Calculated properties

DFT (PBEsol) gives NaMoIn2F6 (Fm-3m) a volume per atom of 15.7 A^3/atom.